compound, space group, system, method, result
Sr2Mn2OTe2F2, I4/mmm, "[110] axis strained by -1.5%, remaining dimensions unchanged", PBEsol+DMFT, maximum PM-phase persistent d-shell moment 4.781 μ_B; maximum equal-time d-shell moment 4.804 μ_B
titanium trialuminide, P-1, -, PBEsol+DMFT, maximum PM-phase persistent d-shell moment 0.131 μ_B; maximum equal-time d-shell moment 1.667 μ_B; quasiparticle mass renormalization 1.133
Sc4NbV3Si4, I-42m, -, PBEsol+DMFT, maximum PM-phase persistent d-shell moment 0.285 μ_B; maximum equal-time d-shell moment 1.885 μ_B; quasiparticle mass renormalization 1.104
Ca2NiPtIn4, Amm2, -, PBEsol+DMFT, maximum PM-phase persistent d-shell moment 0.037 μ_B; maximum equal-time d-shell moment 0.938 μ_B; quasiparticle mass renormalization 1.056
W2Mo2S7Se, P3m1, "(0001) biaxial strain, ε = -1.5%", PBEsol+DMFT, maximum PM-phase persistent d-shell moment 0.050 μ_B; maximum equal-time d-shell moment 1.731 μ_B
CaFe2Si2, I4/mmm, "+2% uniaxial strain along [100], other dimensions held", PBEsol+DMFT, maximum PM-phase persistent d-shell moment 1.200 μ_B; maximum equal-time d-shell moment 2.039 μ_B; quasiparticle mass renormalization 2.628
1T-molybdenum ditelluride, -, constrained to the VTe2 lattice, PBEsol+DMFT, maximum PM-phase persistent d-shell moment 0.430 μ_B; maximum equal-time d-shell moment 1.947 μ_B; quasiparticle mass renormalization 1.352
NiAuTe, F-43m, constrained to the NiCuTe lattice, PBEsol+DMFT, maximum PM-phase persistent d-shell moment 0.054 μ_B; maximum equal-time d-shell moment 0.922 μ_B; quasiparticle mass renormalization 1.176